MgAg2GeTe4 (I-42m), (100) surface, 9.5 Å film by DFT-PBEsol → valence band maximum below the vacuum level 5.20 eV
CsRbGeCl3Br (Amm2, no. 38) by PET-OMAD-S (machine-learned potential) → frequency of the highest optical mode at Γ in the computed cell 247.7 cm^-1